{"formula": "Ga vacancy near the Al2O3/Ga-terminated GaAs(001) interface", "case": "0.1 Å deep in GaAs, measured from interface 1 (upper cation-terminated (001) face of GaAs against Al2O3), 2 As + 3 O neighbours", "xc": "DFT-r2SCAN", "remark": "one site in one model; one charge is only metastable; includes a wider rearrangement of the stack; not converged with the cell's size; the same calculation in HSE06 missed its lab check", "transition level above valence band of GaAs (0/-1) [eV]": -0.25}
{"formula": "single As vacancy near where HfO2 meets the Ga-terminated (001) face of GaAs", "case": "interface 1, upper (001) surface of GaAs, cation-terminated, adjoining HfO2: site 7.6 Å within GaAs, bonded to 4 Ga", "xc": "HISS", "remark": "one site in one model; one charge is only metastable; includes a wider rearrangement of the stack; the same calculation in HSE06 missed its lab check", "transition level above valence band of GaAs (-1/-2) [eV]": 1.65}